clean Mo(110) vs. amorphous SiO2 with 4.1 OH/nm², initial uptake of Mo(CO)6 after the inhibitor 1-octanethiol (100 Pa; a full layer wherever it stays), precursor at 10 Pa / transition-state theory on r2SCAN+rVV10 (no better than guessing on published processes) (remark: this method missed its lab check on sticking probabilities; first steps on ideal surfaces, not a film's selectivity; one patch of a glass that a learned potential made; the slab has a lower form; this approach missed its lab check on selectivity; uptake on Mo(110) is rough) / log10 of the Mo(110)/SiO2 uptake rate ratio at 150 °C: -31.0 / log10 of the Mo(110)/SiO2 uptake rate ratio at 250 °C: -25.7 / log10 of the Mo(110)/SiO2 uptake rate ratio at 350 °C: -22.1